Computed values

- NiGeO3(10-17) slab (space group #148): r2SCAN surface energy per unit area 1.24 J m-2
- Nb3Ni3Ga2 (space group #63): r2SCAN bulk modulus B0 187 GPa